At the r²SCAN+U level, the (210) surface of CoSb2O4 (P42/m) (ending in SbO2 over SbO2, SbO (out of SbO2), O, Co2Sb2, O, O, 2 O (out of SbO2), 2 O (out of SbO2), Sb (out of SbO2) and 2 Co, from the bulk band edges) shows an electron affinity of 4.08 eV.